Relaxed structures from a DFT study of Bi on As's site at the As core of the 90° Shockley partial in GaAs (F-43m)

They can include metastable forms and reference structures, such as a clean host or a free molecule. Learned potentials proposed many of the starting structures, and made any amorphous part.

The defect in the dipole's cell (As287BiGa288, charge -1, net moment 1 μB), relaxed in r2SCAN:
576
Lattice="19.6274 -19.6999 0.0151 21.968 19.6999 -0.0305 0 0 16.0337" pbc="T T T"
Ga 22.722 -15.998 0.009
As 22.621 -13.542 0.007
Ga 18 -12.712 0.011
As 10.977 -10.258 0.019
As 17.967 -10.252 0.008
As 24.869 -10.243 0.002
Ga 20.286 -9.436 0.008
As 20.317 -6.98 0.01
As 27.179 -7.009 0.004
Ga 22.633 -6.154 0.008
Ga 29.477 -6.228 0.02
Ga 8.595 -6.115 0.015
Ga 15.7 -6.142 0.001
As 29.503 -3.791 0.013
As 8.504 -3.659 0.015
As 15.825 -3.686 -0.002
As 22.747 -3.699 0.012
Ga 3.815 -2.864 0.011
Ga 18.184 -2.872 0.005
Ga 25.062 -2.863 0.002
As 18.521 -0.428 0.005
As 25.393 -0.421 -0.009
Ga 1.119 0.415 0.018
Ga 20.84 0.418 -0.007
As 28.148 2.838 -0.007
As 35.437 2.822 -0.002
As 21.138 2.867 0.003
As 14.357 3 -0.007
Ga 16.64 3.747 0.003
Ga 23.472 3.701 0.003
Ga 37.748 3.706 -0.016
As 30.595 6.087 0.018
As 16.711 6.181 0.006
As 23.581 6.159 0.003
Ga 32.931 6.949 -0.005
Ga 19.004 6.989 0
Ga 25.911 6.975 0.007
As 12.132 9.414 -0.015
As 19.024 9.436 0
As 25.946 9.437 -0.001
Ga 14.431 10.204 0.021
Ga 21.321 10.263 -0.007
Ga 28.272 10.262 0.006
As 21.283 12.718 -0.015
As 28.247 12.726 -0.01
Ga 16.687 13.468 -0.017
Ga 23.585 13.544 -0.016
As 23.479 15.999 -0.027
Ga 31.825 -3.181 0.143
As 3.459 -0.414 0.075
Ga 7.912 0.399 0.056
Ga 30.555 3.587 0.064
As 14.405 12.64 0.054
Ga 13.883 0.618 0.272
Bi 32.288 -0.572 0.611
Ga 11.641 0.611 1.305
As 34.806 -0.6 1.789
Ga 12.177 -6.05 1.942
As 12.238 -3.569 1.852
As 10.968 2.933 1.896
Ga 8.704 7.013 1.947
As 16.984 -16.819 2.007
Ga 19.287 -15.986 2.013
As 19.171 -13.534 2.011
As 26.046 -13.505 1.989
Ga 14.467 -12.748 2.014
Ga 21.476 -12.715 2.01
As 14.463 -10.265 2.008
As 21.438 -10.261 2.009
As 28.305 -10.257 1.99
Ga 30.616 -9.506 2.003
Ga 9.815 -9.39 2.026
Ga 16.798 -9.436 2.015
Ga 23.739 -9.432 2.01
As 30.607 -7.082 2.008
As 16.834 -6.968 2.021
As 23.763 -6.981 2.011
As 9.828 -6.897 2.014
Ga 19.171 -6.156 2.016
Ga 26.068 -6.17 2.006
As 5.029 -3.668 2.023
As 19.292 -3.697 2.024
As 26.154 -3.714 2.007
Ga 35.124 -3.017 1.999
Ga 21.627 -2.863 2.013
Ga 28.46 -2.917 2.021
Ga 14.68 -2.81 1.981
As 21.914 -0.412 2.017
As 28.692 -0.449 1.984
Ga 17.492 0.407 2.037
Ga 24.252 0.427 1.98
Ga 39.301 0.429 1.97
As 4.24 2.872 1.997
As 17.714 2.863 2.008
As 24.621 2.871 2.008
Ga 34.15 3.565 2.011
Ga 20.016 3.694 2.01
Ga 26.998 3.672 2.014
Ga 6.493 3.755 1.96
Ga 13.211 3.82 1.971
As 27.08 6.143 2.011
As 34.095 6.07 1.993
As 13.27 6.239 2.002
As 20.127 6.151 2.005
Ga 29.431 6.941 2.029
Ga 15.576 6.98 2.009
Ga 22.435 6.985 2.006
As 15.584 9.414 2.019
As 22.473 9.443 2
As 29.461 9.431 2.008
Ga 17.872 10.239 2.004
Ga 24.787 10.272 2.001
As 17.835 12.686 1.997
As 24.763 12.733 1.992
Ga 20.119 13.523 1.991
Ga 27.081 13.571 1.997
As 20.013 15.975 1.976
Ga 22.292 16.815 1.976
As 21.982 19.273 1.984
Ga 32.9 -6.312 2.111
Ga 7.348 -2.79 2.061
As 15.203 -0.401 2.062
Ga 4.657 0.425 2.064
As 32.87 -3.885 2.203
As 7.038 -0.336 2.202
As 31.674 2.813 2.151
Ga 30.887 0.488 2.594
As 11.752 -0.361 3.633
Ga 11.191 -2.75 3.913
As 38.126 -0.429 3.923
Ga 35.759 0.411 3.867
Ga 9.858 3.804 3.925
As 9.846 6.234 3.943
As 20.443 -16.824 4.016
Ga 22.734 -15.994 4.02
As 15.678 -13.542 4.012
As 22.62 -13.544 4.015
Ga 18 -12.718 4.013
Ga 24.911 -12.72 4.008
As 10.979 -10.259 4.024
As 17.97 -10.26 4.014
As 24.865 -10.274 4.01
Ga 27.16 -9.475 4
Ga 13.302 -9.387 4.004
Ga 20.288 -9.442 4.013
As 20.322 -6.986 4.015
As 27.155 -7.043 4.009
As 13.321 -6.899 3.983
Ga 29.465 -6.331 4.009
Ga 22.635 -6.155 4.013
Ga 15.677 -6.111 4.023
Ga 8.674 -6 4.024
As 29.445 -3.916 4.005
As 36.248 -3.778 4.018
As 22.747 -3.701 4.014
As 15.77 -3.645 4.034
As 8.701 -3.493 4.029
Ga 3.791 -2.876 4.015
Ga 18.151 -2.853 4.026
Ga 25.061 -2.878 4.01
As 3.456 -0.421 4.017
As 25.294 -0.423 4.011
Ga 1.142 0.422 3.996
Ga 20.834 0.42 4.049
Ga 27.591 0.396 3.958
As 28.132 2.828 4.045
As 14.282 2.869 3.959
As 21.144 2.87 4.015
As 35.427 2.852 3.992
As 7.574 2.999 3.989
Ga 16.579 3.677 4.005
Ga 23.477 3.706 4.01
Ga 37.757 3.7 3.974
As 16.682 6.131 4.01
As 23.591 6.167 4.009
Ga 32.937 6.947 4.006
Ga 12.137 7.017 4.005
Ga 18.981 6.958 4.008
Ga 25.922 6.993 4.009
As 12.13 9.442 4.01
As 19.013 9.41 4.003
As 25.968 9.462 4.003
Ga 14.443 10.182 4.034
Ga 21.31 10.248 4.004
Ga 28.299 10.304 4.004
As 21.276 12.704 3.995
As 28.307 12.788 3.995
Ga 16.696 13.476 4.012
Ga 23.576 13.532 3.994
As 23.464 15.986 3.983
Ga 18.861 16.814 3.975
As 18.495 -0.41 4.091
Ga 14.049 0.395 4.05
Ga 30.549 3.651 4.143
As 30.583 6.128 4.077
As 14.433 12.607 4.069
Ga 31.66 -3.05 4.197
Ga 8.075 0.611 4.288
As 31.104 -0.649 4.801
Ga 10.311 0.602 5.328
As 28.813 -0.621 5.817
As 34.802 -0.474 5.893
Ga 39.279 0.419 5.931
As 10.94 2.925 5.907
As 16.966 -16.825 6.013
Ga 19.276 -15.996 6.019
As 19.163 -13.54 6.021
As 26.046 -13.501 6.026
Ga 14.508 -12.702 6.016
Ga 21.471 -12.722 6.021
As 21.431 -10.267 6.02
As 28.309 -10.256 6.004
As 14.484 -10.234 6.005
Ga 30.612 -9.479 6.03
Ga 9.816 -9.39 6.028
Ga 16.815 -9.424 6.016
Ga 23.733 -9.442 6.013
As 30.604 -7.05 6.037
As 16.851 -6.965 6.012
As 23.752 -6.994 6.019
As 9.827 -6.899 6.027
Ga 19.185 -6.154 6.019
Ga 26.058 -6.202 6.018
Ga 12.173 -6.052 6.007
As 26.117 -3.757 6.023
As 5.004 -3.698 6.011
As 19.309 -3.699 6.017
As 12.226 -3.565 6.006
Ga 28.417 -3.03 6.001
Ga 21.645 -2.865 6.023
Ga 35.086 -2.94 5.994
Ga 7.31 -2.81 6.012
As 21.96 -0.417 6.038
Ga 24.273 0.439 6.034
As 4.237 2.879 6.012
As 17.691 2.86 6.018
As 24.608 2.884 6.024
Ga 13.23 3.713 5.973
Ga 20.008 3.686 6.015
Ga 26.967 3.7 6.02
Ga 34.24 3.689 6.028
Ga 6.5 3.759 6.019
As 20.121 6.145 6.014
As 13.256 6.162 5.993
As 27.07 6.164 6.021
As 34.155 6.153 6.007
Ga 15.558 6.948 6.016
Ga 8.71 7.006 5.965
Ga 22.432 6.976 6.012
As 15.582 9.386 6.031
As 22.469 9.434 6.007
As 29.451 9.465 6.022
Ga 17.873 10.216 6.009
Ga 24.784 10.259 6.007
As 17.848 12.661 6.003
As 24.754 12.717 5.997
Ga 20.124 13.526 5.997
Ga 27.068 13.549 5.993
As 20.02 15.983 5.981
Ga 22.299 16.825 5.986
As 21.999 19.286 5.969
Ga 32.902 -6.292 6.07
As 32.872 -3.857 6.125
Ga 14.635 -2.782 6.061
As 6.758 -0.4 6.093
Ga 4.481 0.416 6.053
Ga 17.308 0.416 6.086
As 31.91 2.831 6.131
Ga 29.409 6.993 6.051
As 14.918 -0.332 6.205
Ga 32.568 0.442 6.41
As 10.202 -0.386 7.636
Ga 10.815 -2.773 7.913
Ga 35.93 0.377 7.873
Ga 9.873 3.774 7.927
As 20.437 -16.824 8.025
Ga 22.727 -15.994 8.026
As 15.68 -13.533 8.024
As 22.627 -13.537 8.024
Ga 18.002 -12.711 8.027
Ga 24.908 -12.675 8.018
As 10.979 -10.25 8.035
As 17.969 -10.25 8.025
As 24.88 -10.232 8.019
Ga 13.313 -9.415 8.013
Ga 20.29 -9.434 8.025
Ga 27.184 -9.43 8.009
As 20.323 -6.976 8.028
As 27.203 -6.984 8.022
As 13.353 -6.942 7.99
Ga 22.641 -6.15 8.027
Ga 29.51 -6.196 8.039
Ga 8.596 -6.113 8.032
Ga 15.701 -6.14 8.02
As 36.241 -3.795 7.98
As 8.505 -3.657 8.033
As 15.827 -3.684 8.016
As 22.761 -3.692 8.03
As 29.563 -3.741 8.037
Ga 3.817 -2.864 8.029
Ga 18.186 -2.869 8.026
Ga 25.083 -2.863 8.03
As 18.524 -0.426 8.03
As 25.48 -0.419 7.967
As 38.236 -0.437 7.957
Ga 1.128 0.418 8.037
Ga 20.845 0.419 8.026
Ga 27.867 0.415 7.956
As 35.447 2.82 8.011
As 7.63 2.881 7.999
As 21.136 2.869 8.025
As 28.177 2.857 7.995
As 14.356 2.999 8.011
Ga 16.64 3.746 8.022
Ga 23.468 3.705 8.028
Ga 37.757 3.707 7.999
As 30.596 6.114 8.036
As 9.841 6.208 7.964
As 16.712 6.178 8.023
As 23.579 6.162 8.023
Ga 12.138 6.984 7.994
Ga 19.004 6.989 8.019
Ga 25.909 6.976 8.028
Ga 32.936 6.959 8.012
As 12.132 9.415 8.006
As 19.026 9.435 8.018
As 25.946 9.439 8.018
Ga 14.435 10.193 8.028
Ga 21.322 10.263 8.011
Ga 28.267 10.272 8.026
As 21.287 12.717 8.004
As 28.245 12.734 8.009
Ga 16.693 13.463 7.995
Ga 23.588 13.544 8.003
As 23.482 15.998 7.992
Ga 18.86 16.798 7.983
As 3.465 -0.413 8.094
Ga 7.914 0.4 8.073
Ga 30.583 3.627 8.082
As 14.414 12.626 8.055
Ga 31.881 -3.024 8.185
Ga 13.88 0.619 8.292
As 32.453 -0.633 8.651
Ga 11.639 0.611 9.323
As 34.724 -0.62 9.749
As 12.239 -3.567 9.87
As 10.967 2.933 9.914
As 16.988 -16.817 10.021
Ga 19.29 -15.984 10.029
As 19.173 -13.531 10.028
As 26.047 -13.502 10.007
Ga 14.471 -12.744 10.029
Ga 21.479 -12.712 10.027
As 14.466 -10.261 10.024
As 21.442 -10.257 10.026
As 28.305 -10.253 10.009
Ga 30.613 -9.497 10.022
Ga 9.816 -9.386 10.043
Ga 16.801 -9.432 10.032
Ga 23.744 -9.426 10.027
As 30.602 -7.071 10.034
As 16.839 -6.965 10.038
As 23.773 -6.974 10.028
As 9.828 -6.894 10.031
Ga 19.177 -6.152 10.033
Ga 26.079 -6.159 10.026
Ga 12.177 -6.048 9.959
As 5.03 -3.667 10.042
As 19.304 -3.692 10.041
As 26.181 -3.704 10.031
Ga 35.122 -3.037 9.999
Ga 21.642 -2.857 10.033
Ga 28.492 -2.908 10.048
Ga 14.681 -2.809 9.999
As 28.794 -0.452 10.008
As 21.972 -0.41 10.023
Ga 24.336 0.421 9.996
Ga 39.294 0.43 9.972
As 4.241 2.874 10.015
As 17.713 2.865 10.027
As 24.636 2.872 10.019
Ga 34.15 3.572 10.01
Ga 20.016 3.697 10.03
Ga 27.013 3.662 10.037
Ga 6.494 3.757 9.977
Ga 13.21 3.821 9.988
As 27.087 6.137 10.023
As 34.103 6.076 10.006
As 13.27 6.239 10.019
As 20.126 6.152 10.024
Ga 8.704 7.017 9.964
Ga 15.576 6.978 10.025
Ga 22.435 6.986 10.027
Ga 29.431 6.955 10.047
As 15.585 9.411 10.031
As 22.473 9.444 10.019
As 29.46 9.441 10.024
Ga 17.872 10.24 10.021
Ga 24.787 10.272 10.02
As 17.835 12.687 10.014
As 24.764 12.733 10.011
Ga 20.12 13.522 10.006
Ga 27.08 13.573 10.017
As 20.012 15.975 9.99
Ga 22.291 16.816 9.992
As 21.977 19.274 9.994
Ga 32.902 -6.331 10.096
Ga 7.349 -2.789 10.079
As 15.202 -0.4 10.081
Ga 4.661 0.426 10.081
Ga 17.491 0.409 10.057
As 31.706 2.787 10.117
As 32.888 -3.915 10.18
As 7.041 -0.336 10.219
Ga 31.086 0.396 10.362
As 11.751 -0.361 11.651
Ga 11.19 -2.749 11.931
As 38.115 -0.431 11.915
Ga 35.74 0.408 11.879
Ga 9.857 3.805 11.942
As 20.443 -16.823 12.032
Ga 22.734 -15.992 12.037
As 15.678 -13.543 12.028
As 22.622 -13.541 12.031
Ga 18 -12.718 12.03
Ga 24.912 -12.715 12.026
As 10.982 -10.259 12.039
As 17.972 -10.259 12.03
As 24.869 -10.268 12.028
Ga 27.164 -9.462 12.019
Ga 13.304 -9.386 12.02
Ga 20.291 -9.439 12.03
As 20.328 -6.982 12.031
As 27.165 -7.027 12.03
As 13.322 -6.897 11.999
Ga 29.467 -6.281 12.035
Ga 15.679 -6.109 12.039
Ga 22.642 -6.149 12.03
Ga 8.674 -6.001 12.043
As 29.488 -3.864 12.045
As 36.239 -3.767 12.035
As 22.766 -3.695 12.03
As 15.773 -3.643 12.05
As 8.701 -3.493 12.047
Ga 3.789 -2.875 12.032
Ga 18.155 -2.851 12.04
Ga 25.084 -2.866 12.036
As 3.454 -0.42 12.03
As 25.385 -0.418 12.025
Ga 1.139 0.423 12.006
As 14.282 2.87 11.976
As 21.151 2.869 12.028
As 35.418 2.853 11.997
As 7.574 3 12.006
Ga 16.578 3.681 12.023
Ga 23.487 3.699 12.027
Ga 37.754 3.697 11.987
As 16.68 6.136 12.029
As 9.846 6.235 11.959
As 23.595 6.162 12.023
Ga 32.939 6.947 12.018
Ga 12.136 7.019 12.02
Ga 18.979 6.96 12.026
Ga 25.926 6.987 12.023
As 12.129 9.444 12.026
As 19.011 9.413 12.022
As 25.97 9.458 12.018
Ga 14.444 10.181 12.043
Ga 21.308 10.25 12.022
Ga 28.3 10.302 12.024
As 21.274 12.705 12.013
As 28.307 12.787 12.014
Ga 16.69 13.482 12.025
Ga 23.574 13.532 12.011
As 23.462 15.986 11.999
Ga 18.857 16.813 11.987
As 18.511 -0.408 12.099
Ga 14.047 0.396 12.067
Ga 20.858 0.418 12.05
Ga 27.725 0.366 12.059
As 28.153 2.822 12.058
Ga 30.558 3.632 12.111
As 30.592 6.115 12.07
As 14.431 12.603 12.067
Ga 31.746 -3.045 12.163
Ga 8.075 0.612 12.306
As 31.341 -0.669 12.526
Ga 10.311 0.603 13.346
As 34.865 -0.466 13.943
Ga 39.274 0.42 13.936
As 10.94 2.926 13.924
As 16.959 -16.825 14.028
Ga 19.271 -15.997 14.034
As 19.162 -13.541 14.038
As 26.044 -13.502 14.043
Ga 14.511 -12.699 14.032
Ga 21.47 -12.721 14.037
As 21.432 -10.266 14.036
As 28.307 -10.258 14.02
As 14.485 -10.232 14.021
Ga 30.608 -9.476 14.044
Ga 9.816 -9.394 14.044
Ga 16.816 -9.423 14.032
Ga 23.733 -9.436 14.029
As 16.852 -6.964 14.028
As 23.757 -6.987 14.036
As 9.827 -6.903 14.044
Ga 19.185 -6.153 14.033
Ga 26.062 -6.178 14.034
Ga 12.173 -6.053 14.024
As 5.003 -3.699 14.028
As 19.311 -3.699 14.03
As 26.149 -3.734 14.044
As 12.226 -3.566 14.022
Ga 21.647 -2.866 14.033
Ga 28.438 -2.911 14.02
Ga 35.079 -2.94 14.025
Ga 7.308 -2.81 14.029
As 28.939 -0.533 13.966
As 21.97 -0.419 14.041
Ga 24.291 0.428 14.03
As 4.236 2.878 14.029
As 17.692 2.861 14.032
As 24.619 2.877 14.037
Ga 13.231 3.715 13.989
Ga 20.01 3.684 14.028
Ga 26.981 3.696 14.034
Ga 34.237 3.698 14.039
Ga 6.499 3.758 14.035
As 20.122 6.144 14.029
As 13.256 6.164 14.009
As 27.074 6.16 14.035
As 34.159 6.16 14.022
Ga 8.709 7.005 13.98
Ga 15.555 6.956 14.035
Ga 22.434 6.973 14.026
As 22.469 9.432 14.023
As 29.456 9.45 14.036
Ga 17.868 10.222 14.026
Ga 24.784 10.256 14.022
As 17.84 12.668 14.02
As 24.753 12.715 14.013
Ga 20.118 13.529 14.014
Ga 27.068 13.548 14.011
As 20.013 15.986 13.998
Ga 22.294 16.825 14.001
As 21.996 19.286 13.976
As 30.599 -7.05 14.052
Ga 32.908 -6.316 14.078
As 32.881 -3.898 14.12
Ga 14.636 -2.782 14.076
As 6.755 -0.401 14.11
Ga 4.477 0.415 14.069
Ga 17.314 0.417 14.094
As 31.899 2.868 14.102
Ga 29.419 6.971 14.058
As 15.576 9.396 14.051
As 14.922 -0.332 14.217
Ga 32.618 0.51 14.161
As 10.201 -0.386 15.653
Ga 10.815 -2.774 15.929
Ga 27.761 0.393 15.928
Ga 35.975 0.388 15.929
Ga 9.873 3.774 15.943
As 20.432 -16.827 16.041
As 15.678 -13.534 16.042
Ga 24.902 -12.683 16.034
Ga 13.311 -9.419 16.03
Ga 27.171 -9.448 16.024
As 13.351 -6.946 16.007
As 36.235 -3.79 16.01
As 38.269 -0.434 15.976
As 7.63 2.88 16.015
As 9.841 6.208 15.979
Ga 12.138 6.984 16.01
Ga 18.857 16.801 16.005
